Simulation summary

| Compound | Space group | System | Method | Remark | Solution energy at the highest saddle (against bulk Pt) [eV] |
|---|---|---|---|---|---|
| WSi<sub>2</sub> | No. 139 | Pt<sub>i</sub> diffusion | RPBE on r²SCAN geometries | not checked against measurements; may not be converged with the cell's size | 7.34 |